Calculated properties

Q: What does r2SCAN give for an O atom (bonded to 2 In and 1 Ga; 3.73 Å from the defect) at interstitial H (charge +1; as a hydroxyl; nearest metals In at 2.6 Å, In at 2.7 Å, Zn at 2.8 Å, Zn at 3.0 Å and In at 3.1 Å) in amorphous InGaZnO4 of low density (5.53 g/cm³) (remark: such values missed their lab check; a learned potential made the glass)?
A: The oxygen-17 quadrupolar coupling C_Q is 5.37 MHz and the quadrupolar asymmetry is 0.43.